Q: What does vdW-DF-C09 give for a neutral Se-site vacancy (next to 2 Ta and 1 W) in ordered TaW0.5Mo0.5Se4 in Pmm2 (24-atom supercell, referenced to the pure elements) (remark: doubtful: it includes the strain energy of another functional's geometry)?
A: The defect formation energy is 2.8 eV.

Task: estimate the HSE06@PBE result for ordered Ge0.5Sn0.5O2 (100) in Cmmm (6.5 Å slab).
Answer: computed lowest direct band-gap energy E_dir 2.508 eV

Q: What does optB86b-vdW give for a sheet of Al4Te2SeS (remark: doubtful: it includes the strain energy of another functional's geometry)?
A: The E_mix (reference: Al2TeSe and Al2TeS sheets of the same type) is -0.841 meV/atom.

Task: estimate the GGA-PBEsol result for neutral He at an interstitial site in CuAu-ordered copper indium diselenide (32-atom supercell, referenced to the pure elements).
Answer: defect formation energy 0.6 eV

Task: estimate the GGA-PBE result for Ga3PAs2 (100) in Imm2 (5.9 Å slab) (remark: doubtful: it includes the strain energy of another functional's geometry).
Answer: E_surf 0.7 J/m^2

Task: estimate the GGA-PBEsol result for In substituting for Hg in stannite Cu2HgGeS4 in I-42m (under +1.5% of biaxial strain in the (001) plane, 1 in 4).
Answer: substitution energy -0.1 eV

Q: What does HSE give for a 2D slab of ZrSSe in P-3m1 (4L)?
A: The computed lowest direct band-gap energy E_dir is 1.973 eV.

Task: estimate the GGA-PBEsol result for CsReN2F2 (001) in C2/c (12.2 Å slab).
Answer: computed bandgap energy 1.6 eV

Q: What does GGA-PBE give for Ni3IrGe2Si2 in I4mm?
A: The lattice constant a is 4.632 Å and the lattice constant c is 9.808 Å.

Task: estimate the RPBE result for Au substituting for Rh in RuRhAl2 in P4/mmm (25% Au).
Answer: density of states within about 0.4 eV of the Fermi energy 0.233 states/eV per atom

Task: estimate the PBE0@PBE result for zinc-blende Si0.5Ge0.5 (110) (H-passivated thin film, t = 3.9 Å).
Answer: computed bandgap energy 3.5 eV
Measurements on Si0.5Ge0.5 (alloy, amorphous) find an optical gap of 1.43 eV (film, hydrogenated a-Si,Ge:H, about 50 at.% Ge, magnetron sputtered, Tauc plot).

Task: estimate the GGA-PBE result for BaSc2B2O7 in R32 (remark: doubtful).
Answer: orientationally averaged effective hole mass (harmonic average) 2.698 m0

Task: estimate the DFT-LDA result for ordered KBa1.5SrCa0.5 in R3m.
Answer: density of states within about 0.4 eV of the Fermi energy 1.414 states/eV per atom

Q: What does r2SCAN+rVV10 give for the (11-20) surface of Al4P2AsSb in R3m (4.0 Å film)?
A: The E_surf is 0.7 J/m^2.

Q: What does MACE-MPA-0 (machine-learned potential) give for Hf2ZrCN2 in I4/mmm?
A: The elastic constant C44 is 149.8 GPa.

Task: estimate the PBE+D3(BJ) result for P substituting for S (next to 2 Sn and 1 Zr) in ZrSnS4 in P2/m (6.25% P).
Answer: total spin magnetic moment of the cell 0.926 μ_B and maximum local spin moment 0.259 μ_B